Computed values

We ran WC on the (100) surface of ZrCuInBi (P4/nmm) (4.2 Å film) and found that its DOS within ~0.2 eV of EF is 0.516 states/eV per atom. We ran LDA on Si2CGe (Cm) and found that its DOS within ~0.2 eV of EF is 0.125 states/eV per atom. When a 2D slab of β-indium(II) selenide (1L) is calculated with PET-OMat-S+D3(BJ) (machine-learned potential), the ΔHf is -0.42 eV per atom. We ran SCAN on the (001) facet of fcc aluminium (16.1 Å thick film) and found that its vacuum work function is 4.33 eV. In the lab, the (001) surface of Al (Fm-3m) shows a work function of 4.41 eV (fcc, (001) face). We ran PBEsol on the (110) facet of fluorite-type Al2Cu (Fm-3m) (4.0 Å thick film) and found that its vacuum work function is 4.49 eV. When the (010) facet of TaWMo (Fmm2) (9.1 Å thick film) is calculated with PBEsol, the γ_surf is 3.12 J/m². We ran r2SCAN on the (110) facet of LiAg2Cd (Fm-3m) (4.6 Å thick film) (remark: doubtful) and found that its DOS within ~0.2 eV of EF is 0.351 states/eV per atom. When NaIn2 (P6/mmm) is calculated with r2SCAN, the DOS within ~0.4 eV of EF is 0.374 states/eV per atom. When a 2D slab of zirconium trisulphide is calculated with PET-OMat-S (machine-learned potential), the mean in-plane stiffness (2D Young's modulus) is 79.90 N/m. We ran WC on a slab model of the (11-20) surface of aluminium diboride (slab thickness of about 8 Å) and found that its vacuum work function is 4.95 eV. When N substituting for C (site 2 of 6) in TiTa7Al2C6 (P3m1) (5.56% N) is calculated with PBEsol, the DOS within ~0.4 eV of EF is 0.284 states/eV per atom. We ran r²SCAN+D4 on a neutral Sb-on-Se antisite (next to 3 Bi and 3 Sb) in BiSb3Se3Te3 (Cm) (30-atom simulation cell) (remark: doubtful: the moment doesn't fit the electron count, so bands are partly filled on this k-mesh) and found that its net spin magnetic moment per cell is 0.756 μB and its maximum spin magnetic moment on a single atom is 0.061 μB. When the (010) facet of SnSi2N4 (P21/m) (6.1 Å thick film) is calculated with PBEsol+D3(BJ), the calculated band-gap energy is 0.71 eV. When the (11-20) facet of Al2PSb (R3m) (6.2 Å thick film) is calculated with PBEsol, the mean nearest-neighbour (NN) spacing is 2.426 Å, the slab thickness between the outermost nuclei is 4.927 Å and the shortest nearest-neighbor distance is 2.321 Å. We ran PBE on the (100) facet of tetragonal rutile vanadium(IV) oxide (9.2 Å thick film) and found that its vacuum work function is 5.78 eV. Experiment gives VO2 (P21/c) a work function of 4.81 eV. We ran HSE06 on a neutral W-on-S antisite in a sheet of WSSe (36-atom simulation cell) (remark: doubtful) and found that its conduction band minimum below the vacuum level is 3.69 eV. We ran PBEsol on the (001) facet of yttrium orthoniobate (P2/c) (10.5 Å thick film) and found that its IP is 7.22 eV. When the (11-20) facet of ferroelectric LN (10.4 Å thick film) is calculated with r2SCAN, the calculated direct gap Eg,dir is 3.550 eV. As measured, bulk LiNbO3 (R3c) has a smallest direct gap of 4.0 eV (single crystal, 298 K, direct transition). We ran PBEsol on the (010) facet of Sc4AlInN6 (Cmmm) (20.2 Å thick film) (remark: doubtful: it includes the strain energy of another functional's geometry) and found that its γ_surf is 1.16 J/m². We ran HSE03 on a 2D slab of Sn3S3Te2Se and found that its calculated band-gap energy is 0.51 eV. When GeSi5 (P21/m) is calculated with PBEsol (remark: doubtful), the CBM effective mass is 0.26 mₑ. We ran SevenNet-0 (machine-learned potential) on a neutral B vacancy (site 1 of 5) in GaB5N5P (P3m1) (48-atom cell, from the pure elements) and found that its energy of formation is -0.21 eV. We ran r2SCAN on a neutral O-site vacancy (site 2 of 2) in HfZrGe2O8 (C2) (vs. pure elements, 24 atoms/cell) and found that its energy of formation is 4.39 eV. When a 2D slab of Sn2GeTeSe5 is calculated with LDA, the DOS within ~0.4 eV of EF is 0.229 states/eV per atom and the ΔE_mix vs. isostructural 2D Sn2GeSe6 and 2D Sn2GeTe6 is 11.77 meV/atom.